[HSE06 ΔSCF on r2SCAN geometries] α-quartz silicon dioxide, Mg_Si-S_O, charge -2, atom: S with 1 Si at 2.00 Å and 1 Mg at 2.37 Å, part of the defect (remark: such values missed their lab check, which had only other elements): S 2p core-level shift with respect to S_O in the 0 charge state = -3.32 eV
[r²SCAN] glassy InGaZnO4, In atom (bonded to 6 O; 3.98 Å from the defect) at an O vacancy (charge 0; the missing O was bonded to 2 In, 1 Ga and 1 Zn; nearest metals In at 2.0 Å, In at 2.1 Å, Ga at 2.4 Å, Zn at 2.4 Å and In at 3.2 Å) (remark: not checked against measurements; a learned potential made the glass; with the core hole its sign may differ): initial-state In 1s core-level binding energy shift relative to the In average in the defect-free film = 0.09 eV, initial-state ΔBE(In 1s) vs. the same atom without the defect = 0.02 eV